Simulation summary

crystal & symmetry & theory & result \\
\hline
La$_{2}$Ga$_{3}$Ge & Fmmm, no. 69 & r2SCAN meta-GGA & average net Bader charge per La atom 1.42 e; average net Bader charge per Ga atom -0.60 e; average net Bader charge per Ge atom -1.04 e \\
Ni$_{2}$CrTi$_{3}$(PO$_{4}$)$_{6}$ & R3, no. 146 & r²SCAN+U & average net Bader charge per Ni atom 1.46 e; average net Bader charge per Cr atom 2.01 e; average net Bader charge per Ti atom 2.38 e; average net Bader charge per P atom 3.91 e; average net Bader charge per O atom -1.48 e \\
Cs2KGaAs2 & Ibam & r²SCAN+rVV10 & average net Bader charge per Cs atom 0.69 e; average net Bader charge per K atom 0.72 e; average net Bader charge per Ga atom 0.59 e; average net Bader charge per As atom -1.34 e \\
BaCu$_{4}$TiO(PO$_{4}$)$_{4}$ & P4/nmm, no. 129 & r²SCAN+U & average net Bader charge per Ba atom 1.75 e; average net Bader charge per Cu atom 1.30 e; average net Bader charge per Ti atom 2.37 e; average net Bader charge per P atom 3.88 e; average net Bader charge per O atom -1.46 e \\
Y$_{4}$Pd$_{3}$Zn & Pmm2, no. 25 & r2SCAN meta-GGA & average net Bader charge per Y atom 1.61 e; average net Bader charge per Pd atom -1.73 e; average net Bader charge per Zn atom -1.25 e \\
RuRh$_{3}$Ga$_{4}$ & P4/mmm, no. 123 & r2SCAN meta-GGA & average net Bader charge per Ru atom -0.60 e; average net Bader charge per Rh atom -0.68 e; average net Bader charge per Ga atom 0.66 e \\
TbNiGa & Pnma & r2SCAN meta-GGA & average net Bader charge per Tb atom 1.46 e; average net Bader charge per Ni atom -0.94 e; average net Bader charge per Ga atom -0.52 e \\
V$_{3}$Zn$_{2}$C & P4$_{1}$32, no. 213 & r2SCAN meta-GGA & average net Bader charge per V atom 0.99 e; average net Bader charge per Zn atom -0.54 e; average net Bader charge per C atom -1.89 e \\